Computed values

crystal; space group; theory; volume [Å3/atom]
AuSbS2; Pnma; SevenNet-0+D3(BJ) (machine-learned potential); 23
hexagonal CaRh3InGe; P-6m2, no. 187; MS-PBEl; 19